DFT results

Formula  Space group  Case  Functional  Remark  Result
4H-SiC  P63mc  S on C's site next to interstitial O, 4H polytype, charge +1, spin 1/2, on the quasi-cubic site of C, about C1 symmetry, nucleus: C with 4 Si at 1.87 to 1.89 Å, 2.75 Å from the atom with the most spin  r2SCAN on HSE06 geometries  this charge is never the stable one  atomic spin population (Voronoi partitioning) 0.043 electrons
HfO2  Pca21  Ta on Hf's site, charge -2, spin 1/2, about C1 symmetry, nucleus: Hf with 7 O at 2.04 to 2.24 Å, 3.38 Å from the atom with the most spin  HSE  this charge is never the stable one; the electron may be partly the host's own  atomic spin population (Voronoi partitioning) 0.009 electrons; s-orbital spin population in the atom's PAW sphere 0.001 electrons; integrated d spin density inside the atomic PAW sphere 0.008 electrons